Hf2S4BrCl3 (space group P1) by PET-MAD-S 1.6+D3(BJ) (machine-learned potential) => E_form -1.64 eV/atom
intermetallic Sr2PdAl3 (space group P-6m2) by vdW-DF3-opt1 => average volume per atom 25.6 Å^3/atom